Simulation summary

When a Ru atom occupying a Zn lattice site (RuZn) in wurtzite OZn in No. 186 (charge +3, spin 1/2, about Cs symmetry, nucleus: O with 1 Ru at 2.01 Å and 3 Zn at 2.06 to 2.08 Å, 2.01 Å from the atom with the most spin) is calculated with HSE, the ¹⁷O HFC principal value A_ii (lowest in magnitude) is 5.00 MHz, the principal component of A(¹⁷O) with the second-largest magnitude is 5.94 MHz, the principal component of A(¹⁷O) with the largest absolute value is -23.0 MHz and the core-polarisation term of the isotropic ¹⁷O HFCC is 6.40 MHz.

When the dissociation of adsorbed CH3CHO into adsorbed CH3CO and H on W(110) is calculated with optB88-vdW//rev-vdW-DF2 (remark: the same calculation in rev-vdW-DF2 missed its lab check), the forward activation barrier from the adsorbed reactant is 0.26 eV and the apparent activation energy relative to the gas-phase reactant is -1.88 eV.

We ran r²SCAN on an In atom (bonded to 5 O; to 6 O without the defect; 2.13 Å from the defect) at an O vacancy (charge 0; the missing O was bonded to 4 In; nearest metals In at 1.5 Å, In at 2.1 Å, In at 2.2 Å, In at 2.6 Å and Zn at 3.7 Å) in amorphous oxide with a metal composition of In:Ga:Zn = 5:1:6 (remark: such values missed their lab check, which had only other elements; a learned potential made the glass) and found that its nuclear quadrupole interaction constant C_Q(¹¹⁵In) is -183 MHz and its η_Q is 0.70.

We ran r2SCAN+SOC on In3La in No. 221 (r2SCAN structure) and found that its ρ₀ × λ, isotropic constant electron mean free path is 12.6 ×10⁻¹⁶ Ω m².

When the model's 2 Si atoms bonded to three Si and one H in the Si in a stack of model 4 of the SiO2/Si(001) interface is calculated with PBEsol on HSE06 geometries (remark: atoms' shifts narrowly missed their lab check; one small model of the interface; the frozen core made Si's shifts 12% too large in test molecules), the mean initial-state Si 2p binding energy shift relative to the average in the Si interior is -0.20 eV, the lowest initial-state shift ΔE_B of the Si 2p level relative to its mean in the interior of the silicon is -0.32 eV and the max. initial-state Si 2p BE shift (vs. mean BE in the Si interior) is -0.09 eV.

We ran ωB97M-V//ωB97X-D3(BJ) on the gas-phase dissociative electron attachment e⁻ + Ir(acac)(CO)2 → Ir(acac)(CO)⁻ + CO (acac: acetylacetonato) (remark: not checked against measurements) and found that its minimum energy thermochemically required for the reaction at 0 K is 1.25 eV.

We ran ωB97M-V/SMD//B3LYP-D4 on the second transition state for cleavage of the Ga–P bond in the GaP cluster model Ga(OH)2(H2O)-PH2 by OH⁻ in water (6 further explicit waters, etchant at 1 mol/L, hydrolysis; at this point: H transfer) and found that its intrinsic atomic orbital (IAO) charge on the Ga center is 1.35 e and its IAO partial charge of the leaving phosphorus atom is -0.51 e.

We ran ωB97M-V//ωB97X-D3(BJ) on gaseous C6H3F2 (SMILES Fc1[c]cc(F)cc1) (remark: not checked against measurements) and found that its adiabatic electron affinity is 2.05 eV.

When the gas-phase dissociation HNsBu2⁺ → CH3CH2CH(CH3)NH + CH3CHCH2CH3⁺ (parent molecule: di-sec-butylamine) is calculated with ωB97M-V//ωB97X-D3(BJ) (remark: not checked against measurements), the E_diss at 0 K is 2.90 eV.

We ran r2SCAN on r2SCAN+rVV10 geometries on an F atom (bonded to C, and to Hf of the surface) of intact adsorbed hexafluorobutadiene on HfO2(-111) (monoclinic, hydroxylated, 2.3 terminal OH nm⁻² + 2.3 bridging OH nm⁻²) (coverage 0.76 per nm²) (remark: a bond of the surface opens) and found that its net Bader charge of the fluorine atom in the ground state is -0.69 e, its Bader charge on F in the core-hole state, including the charge of the hole is 0.03 e and its extra electrons in the adsorbate's Bader volumes with the core hole relative to the ground state (overestimate of charge transfer) is 0.13.

When sulfur substituted for one ruthenium atom 0.2 Å beneath the CsCl-type RuSi(110) surface terminated by both ruthenium and silicon (S relaxes off the site) is calculated with BEEF-vdW on rescaled rev-vdW-DF2 geometries (remark: the same calculation in rev-vdW-DF2 missed its lab check on pure metals), the formation energy of substitutional S on the Ru site relative to H2S(g) − H2(g) and Ru(s) is 0.50 eV and the impurity segregation energy, E(this site) − E(same site type 4.2 Å deep) is -3.89 eV.

We ran ωB97M-V/SMD//B3LYP-D4 on the intermediate in the aqueous cleavage of the Si-N bond of Si(OH)3-NH2 (a cluster model of silicon nitride) by water (3 further explicit waters, in pure water, associative path; at this point: adduct) and found that its Si–N(leaving group) Wiberg bond index is 0.41, its intrinsic atomic orbital (IAO) charge on the Si center is 1.86 e and its IAO partial charge of the leaving nitrogen atom is -0.76 e.

We ran detailed balance with unit sticking on rev-vdW-DF2 on SiBr2(ads) on Mo(111) (remark: this method missed its lab check on binding energies) and found that its base-10 logarithm of the desorption rate constant in s⁻¹ at 200 °C is -21.8, its base-10 logarithm of the desorption rate constant in s⁻¹ at 300 °C is -15.1 and its base-10 logarithm of the desorption rate constant in s⁻¹ at 400 °C is -10.4.

We ran rev-vdW-DF2 on r2SCAN+rVV10 geometries on the reaction Mg-O + H2O → Mg-OH + H-O of one molecule with one Mg-O bond in amorphous CaMgSi2O6 (at one 2.01 Å bond picked as typical, with the attacked Mg bonded to 6 O, and the leaving O to 1 Si, 2 Mg and 1 Ca at angles of 100°, 110° and 126° to the bond) (remark: barely checked against measurements; a learned potential made the glass; other bonds change too; probably about 0.2 eV too low, to judge by coupled cluster on molecules; the search is unsure in glasses with a metal; the attacked bond doesn't fully break) and found that its energy of the activated complex relative to the free gas and the bare glass is 1.36 eV.

We ran r²SCAN on L12 In3Sc (r2SCAN structure) and found that its v_F (Fermi-surface average) is 8.79 ×10⁵ m/s.

When the gas-phase reaction TaCl4(NEtMe) → TaHCl4 + MeN=CHMe is calculated with transition-state theory on ωB97M-V//PBE0-D3(BJ) (remark: not checked against measurements; the saddle lies below the separated products), the log10 of the high-pressure-limit unimolecular rate constant k∞ in s⁻¹ at 200 °C is -4.5, the log10 of the high-pressure-limit unimolecular rate constant k∞ in s⁻¹ at 300 °C is -1.5 and the log10 of the high-pressure-limit unimolecular rate constant k∞ in s⁻¹ at 400 °C is 0.7.

We ran RPBE//rev-vdW-DF2 on the dissociation of adsorbed CH3CH(CH3)O into adsorbed CH3C(CH3)O and H on Ni(111) and found that its forward activation barrier from the adsorbed reactant is 1.05 eV.

We ran DD-PBE0 on HSE06 geometries on B on Al's site next to a vacancy of Al in wurtzite AlN in P63mc (charge 0, spin 3/2, about C1 symmetry, nucleus: N with 1 B at 1.59 Å and 2 Al at 1.93 to 1.94 Å, with the most spin) and found that its ¹⁴N Fermi contact hyperfine constant is 9.69 MHz, its ¹⁴N dipolar HFCC A_dip (A∥ = A_iso + 2A_dip) is 12.3 MHz, its ¹⁴N NQCC is 4.42 MHz and its spin density integrated over the atom's Voronoi cell is 0.783 electrons.

When the Pd interstitial (Pd_i) in cubic O3Y2 in No. 206 is calculated with r2SCAN with HSE06 band edges (remark: a lower state may be missing), the ZPL for capture of a valence-band hole (initial charge state 0) is 2.87 eV, the Franck–Condon relaxation energy on hole trapping by the 0 charge state is 1.74 eV and the PL FWHM (300 K, hole capture, initial charge 0) is 0.75 eV.

When electron-impact dissociative attachment of AlFBr2 gas forming AlBr2 and F⁻ is calculated with r2SCAN-D4//ωB97X-D3(BJ) (remark: not checked against measurements), the minimum energy thermochemically required for the reaction at 0 K is 3.10 eV.

When the aqueous cleavage of the Si-Si bond of SiH-Si across the dimer of a nine-atom cage cut from Si(100) and capped with H (a cluster model of silicon) by water (3 further explicit waters, in pure water, direct path with no adduct) is calculated with ωB97M-V/SMD//B3LYP-D4 (remark: this method missed its lab check; the change with temperature is unreliable), the overall free-energy barrier ΔG‡ (80 °C, largest climb from the reactants or any earlier minimum) is 105.0 kJ/mol, the common logarithm of the transition-state theory (TST) rate per bond per second in pure water at 80 °C is -2.7, the overall free-energy barrier ΔG‡ (160 °C, largest climb from the reactants or any earlier minimum) is 117.0 kJ/mol and the common logarithm of the transition-state theory (TST) rate per bond per second in pure water at 160 °C is -1.2.

We ran DFT-LDA on wurtzite GaN with In on 33.3% of the cation sites (stress-free, one quasi-random Ga32In16N48 cell) (remark: not checked against measurements) and found that its static dielectric tensor component ε_11 = ε_22 at constant strain (3 ∥ c) is 11.00 and its low-frequency dielectric constant for E ∥ c, clamped cell is 12.14.

We ran HSE06 on r2SCAN geometries on an O atom (bonded to 1 In and 2 Ga; 3.11 Å from the defect) at interstitial H (charge -1; as a hydroxyl; nearest metals Ga at 2.4 Å, Ga at 2.4 Å, Ga at 2.4 Å, Ga at 2.5 Å and Ga at 2.8 Å) in amorphous oxide with a metal composition of In:Ga:Zn = 1:4:1 (remark: such values missed their lab check; a learned potential made the glass; it may ionize in a larger cell; metals trap two of the electrons, and in HSE06 such forms are almost never as stable as charge +1) and found that its ¹⁷O quadrupole coupling C_Q (eQV_zz/h) is 5.56 MHz.

We ran HSE06 on r2SCAN geometries on a Ga atom (bonded to 4 O; to 5 O without the defect; 2.37 Å from the defect) at an O vacancy holding one H (charge -1; as H on metal; the missing O was bonded to 1 In, 2 Ga and 1 Zn; nearest metals Zn at 1.8 Å, In at 2.2 Å, Ga at 2.4 Å, Ga at 3.1 Å and Zn at 3.4 Å) in amorphous oxide with a metal composition of In:Ga:Zn = 1:2:1 (remark: such values missed their lab check; a learned potential made the glass; it may ionize in a larger cell; metals trap two of the electrons, and in HSE06 such forms are almost never as stable as charge +1) and found that its nuclear quadrupole coupling constant C_Q of ⁷¹Ga is 23.3 MHz.